[BSE on r2SCAN] MgIn2F8 [C2/m]: linear dichroism of the F K edge = 2.04 Mb, depth of the F K edge's first peak under the conduction band by the Bethe-Salpeter equation = 1.0 eV